formula  symmetry  theory  remark  result
triclinic MoNb2O8  P1  LDA  -  hole mass (harmonic mean over directions) 2.187 m_e
monoclinic ordered Rb2Se0.5S2.5  Cm  r²SCAN+D4  -  hole mass (harmonic mean over directions) 2.854 m_e
rhombohedral Al7As5Sb2  R3m  PBEsol  -  hole mass (harmonic mean over directions) 0.280 m_e; shear modulus (Hill average) 35.50 GPa; Young's modulus (Hill average) 90.16 GPa; elastic constant C11 118.6 GPa; elastic constant C12 40.80 GPa
orthorhombic TiAg2Rb2Se4  C222  r²SCAN  -  hole mass (harmonic mean over directions) 0.728 m_e
SnCd2Zn3Te6  P3m1  PBEsol  -  hole mass (harmonic mean over directions) 0.479 m_e
monoclinic Y4O4I3Br  Cm  r²SCAN+D3(BJ)  doubtful  hole mass (harmonic mean over directions) 0.943 m_e
monoclinic K4H2O2BrCl  Pm  vdW-DF-C09  doubtful  hole mass (harmonic mean over directions) 2.801 m_e
orthorhombic BiZnCaSrAs  Cmc21  PBEsol  doubtful: the gap is so narrow that the bands may be inverted  hole mass (harmonic mean over directions) 0.071 m_e
orthorhombic ZrGeSiN4  Imma  r²SCAN  doubtful  hole mass (harmonic mean over directions) 0.748 m_e
monoclinic Pt2SnTiS7Te  Cm  r²SCAN  -  hole mass (harmonic mean over directions) 0.652 m_e; highest zone-centre vibration of the computed cell 392.1 cm⁻¹; energy of mixing from Sn2Pt2S7Te and Ti2Pt2S7Te in the Cm structure 16.37 meV/atom
Ba3RaPd2O6  C2  r²SCAN  doubtful: the gap is so narrow that the bands may be inverted  hole mass (harmonic mean over directions) 1.823 m_e
triclinic Ti4Al2O11  P-1  SCAN+rVV10  -  hole mass (harmonic mean over directions) 4.211 m_e
rhombohedral PbBaSSe  R3m  WC  -  hole mass (harmonic mean over directions) 0.369 m_e
In2SeS  R3m  r²SCAN+D3(BJ)  -  hole mass (harmonic mean over directions) 0.303 m_e
cubic Al4CaSrO8  F-43m  PBEsol  -  hole mass (harmonic mean over directions) 2.404 m_e; shear modulus (Hill average) 40.79 GPa; Young's modulus (Hill average) 113.0 GPa; elastic constant C11 185.8 GPa; elastic constant C12 152.6 GPa
monoclinic Cd2Pb2S3Te  Pm  r²SCAN+SOC  -  hole mass (harmonic mean over directions) 0.578 m_e
rhombohedral AlCdSbSe  R3m  r²SCAN  -  hole mass (harmonic mean over directions) 0.212 m_e
orthorhombic RbCsAsBr5  Imm2  r²SCAN+D3(BJ)  -  hole mass (harmonic mean over directions) 1.842 m_e; highest zone-centre vibration of the computed cell 276.7 cm⁻¹
monoclinic Y2SrTe4  P2/m  r²SCAN  -  hole mass (harmonic mean over directions) 0.374 m_e
rhombohedral Sn2BaI6  R-3m  optB88-vdW  -  hole mass (harmonic mean over directions) 1.769 m_e
tetragonal CdAuAgSiS4  I-4  r²SCAN  -  hole mass (harmonic mean over directions) 0.860 m_e; highest zone-centre vibration of the computed cell 494.0 cm⁻¹
cubic SnAg3NaSe4  P-43m  MS1  -  hole mass (harmonic mean over directions) 0.454 m_e
tetragonal V2InYO8  I-4  PBEsol  -  hole mass (harmonic mean over directions) 2.269 m_e; shear modulus (Hill average) 48.97 GPa; Young's modulus (Hill average) 133.1 GPa; elastic constant C11 251.4 GPa; elastic constant C12 137.3 GPa
HfSiS4  I41/amd  LDA  -  hole mass (harmonic mean over directions) 0.953 m_e
rhombohedral ordered W0.5Mo0.5O2  R3m  LDA  -  hole mass (harmonic mean over directions) 0.442 m_e
Mg6S3OSe2  P1  r²SCAN  -  hole mass (harmonic mean over directions) 1.065 m_e; highest zone-centre vibration of the computed cell 436.1 cm⁻¹; energy of mixing from Mg3S2Se and Mg3O2Se in the Cc structure 31.62 meV/atom
monoclinic Zn3CaTe4  Pm  PBEsol+U  doubtful  hole mass (harmonic mean over directions) 0.354 m_e
orthorhombic Mg3STe2  Imm2  PBEsol  -  hole mass (harmonic mean over directions) 0.687 m_e; shear modulus (Hill average) 13.42 GPa; Young's modulus (Hill average) 36.37 GPa; Poisson's ratio (Hill average) 0.355; longitudinal speed of sound in a polycrystal 4.188 km/s
tetragonal Sn2BeMgAs4  I-4  r²SCAN  -  hole mass (harmonic mean over directions) 0.177 m_e; shear modulus (Hill average) 33.40 GPa; Young's modulus (Hill average) 84.64 GPa; elastic constant C11 87.86 GPa; elastic constant C12 46.04 GPa
rhombohedral SrTlSCl  R3m  r²SCAN  -  hole mass (harmonic mean over directions) 0.882 m_e
monoclinic Ir3Na3Se5S  Cm  r²SCAN  doubtful  hole mass (harmonic mean over directions) 0.975 m_e
trigonal Tl2Lu2SSe3  P3m1  PBEsol  -  hole mass (harmonic mean over directions) 0.251 m_e; shear modulus (Hill average) 26.81 GPa; Young's modulus (Hill average) 67.72 GPa; elastic constant C11 80.19 GPa; elastic constant C12 27.70 GPa